DFT (PBEsol) gives Zr2TaSiC4 in P3m1 (+3% biaxial strain in the (11-20) plane) (remark: without LO-TO splitting) a top zone-centre optical mode of 713 1/cm.

MACE-MPA-0+D3(BJ) (machine-learned potential) predicts that tetragonal copper(I) tetraiodomercurate(II) (+1.5% strain applied along the [001] axis) has a lowest optical phonon frequency at Γ (imaginary shown as negative) of 31.82 1/cm.